DFT results

1. Rb4NpO5 [I4]: hybrid DFT (HSE06) calculated minimum direct energy gap 3.82 eV
2. C28H28N2O4 [No. 2]: hybrid DFT (HSE06) calculated minimum direct energy gap 3.40 eV, calculated band gap in the presence of spin-orbit coupling 3.38 eV